First-principles data

Formula, Theory, Length of the breaking O-C bond in the transition state [Å], "abs(ν_imag) at the TS, rigid slab [1/cm]", net Bader charge on the adsorbate in the activated complex [e], ΔE_ZPE‡ for the forward reaction [eV]
the reaction CO2* → CO* + O* on Rh(100), rev-vdW-DF2, 1.75, 437, -0.82, -0.05